First-principles data

amorphous InGaZnO4 of low density (4.75 g/cm³) (defect-free, quenched sample 7) was studied in HSE06 ΔSCF on r2SCAN geometries (remark: such values missed their lab check; a learned potential made the glass), where its change in the mean O 1s − In 3d binding energy difference relative to crystalline In₂O₃ equals 0.08 eV, its change in the average O 1s − Ga 2p binding energy difference relative to crystalline β-Ga₂O₃ equals -0.27 eV and its change in the mean O 1s − Zn 2p binding energy difference relative to crystalline ZnO equals -0.40 eV.